Computed values

mBEEF gives an ordered Mg0.5Zn0.5S(010) slab [Pmc21, No. 26] (6.8 Å slab) an E_vac − E_CBM of 3.0 eV. r2SCAN predicts that S on the Se site (site 2 of 3) in a sheet of ordered MoSe1.5Te0.5 (substitution level 1/18) (remark: doubtful) has an E_vac − E_CBM of 4.2 eV. r2SCAN predicts that a ScSeS(001) slab [C2/m, No. 12] (20.2 Å slab) has an E_vac − E_CBM of 4.5 eV. r²SCAN+SOC gives a sheet of Mo2S2SeTe (remark: doubtful) an E_vac − E_CBM of 3.9 eV. TASK predicts that the (110) surface of Sr2PtH6 [Cmce] (7.7 Å film) has an E_vac − E_CBM of 0.8 eV. HSE12s gives a neutral Sn-on-Zr antisite in a sheet of ZrSnS4 (36-atom cell) an E_vac − E_CBM of 5.4 eV. HSE06 gives a SrAg2Te2(10-11) slab [P-3m1, No. 164] (14.2 Å slab) an E_vac − E_CBM of 2.8 eV. HISS predicts that a sheet of Ag2RuBr6 [R-3, No. 148] (1L) has an E_vac − E_CBM of 5.9 eV. EV93 predicts that a RbCl3(100) slab [P-1, No. 2] (5.5 Å slab) has an E_vac − E_CBM of 4.0 eV. r2SCAN predicts that a SnPtS2Te2(110) slab [Imm2, No. 44] (10.8 Å slab) has an E_vac − E_CBM of 4.9 eV. PBEsol predicts that a (001) film of RbTiSe2 (ca. 8 Å thick, in the ordered crystal's own setting, outermost Se sites occupied by Te) has an E_vac − E_CBM of 4.0 eV. PBEsol gives a (100) film of BaZnTiSe4 (ca. 12 Å thick, in the ordered crystal's own setting, outermost Se sites occupied by S) an E_vac − E_CBM of 4.0 eV. PBEsol gives a CsGaBr4(100) slab [Pnma, No. 62] (6.1 Å slab) an E_vac − E_CBM of 3.1 eV. HISS gives a CdZn2STe2(100) slab [I-4m2, No. 119] (6.3 Å slab) an E_vac − E_CBM of 3.6 eV. r2SCAN predicts that the (100) surface of Cs2AuBr7 [I4/mmm] (15.9 Å film) has an E_vac − E_CBM of 5.2 eV. HSE06 gives an α-TeO2(101) slab (12.2 Å slab) an E_vac − E_CBM of 3.2 eV. PBEsol+D3 gives a Cd2HgSSe2(100) slab [I-4m2, No. 119] (8.5 Å slab) an E_vac − E_CBM of 4.5 eV. PBEsol predicts that a sheet of Re2SSeTe2 (remark: doubtful: the cell isn't fully relaxed) has an E_vac − E_CBM of 3.9 eV. HSE06 predicts that the (101) surface of Rb2TeO2F4 [I4/m] (20.4 Å film) has an E_vac − E_CBM of 2.2 eV. WC predicts that the (110) surface of In2Ti2O7 [C2/m] (10.4 Å film) has an E_vac − E_CBM of 4.1 eV. optB88-vdW predicts that the (11-20) surface of CsCaSbBr6 [P312] (3.7 Å film) has an E_vac − E_CBM of 4.3 eV. r2SCAN predicts that a Mg2CdZnS4(010) slab [Cm, No. 8] (8.0 Å slab) has an E_vac − E_CBM of 3.3 eV. vdW-DF2 predicts that neutral Cr on the In site in a sheet of InCrS3 (20-atom simulation cell) (remark: doubtful) has an E_vac − E_CBM of 5.7 eV. SG4 gives a Rb2AgBiCl6(100) slab [I4/m, No. 87] (7.3 Å slab) an E_vac − E_CBM of 3.3 eV. LDA gives an In4GaAs2Sb3(010) slab [Imm2, No. 44] (8.9 Å slab) an E_vac − E_CBM of 4.4 eV. PBEsol gives a Bi2Se3(0001) slab [R-3c, No. 167] (13.0 Å slab) an E_vac − E_CBM of 3.9 eV. PBEsol predicts that a neutral missing Se atom (next to 2 Pd and 1 Sn) in a sheet of PdSnSe4 (36-atom simulation cell) has an E_vac − E_CBM of 5.2 eV. SG4 gives a CsScGeBr6(11-20) slab [P312, No. 149] (3.5 Å slab) an E_vac − E_CBM of 3.4 eV. LDA predicts that an ordered AlAs0.25Sb0.75(11-20) slab [P3m1, No. 156] (8.5 Å slab) has an E_vac − E_CBM of 3.8 eV. PBEsol gives a GaAlBAs3(100) slab [Imm2, No. 44] (7.5 Å slab) an E_vac − E_CBM of 4.5 eV. r2SCAN predicts that a (010) film of ordered Mg0.2Cd0.8Se (~9 Å slab cut parallel to {110} of the cubic parent structure, with Te occupying the outermost Se sites) has an E_vac − E_CBM of 3.7 eV. PBEsol predicts that an ordered Sn0.25Si0.75(010) slab [Imm2, No. 44] (hydrogen-terminated film, 13.2 Å thick) has an E_vac − E_CBM of 4.0 eV.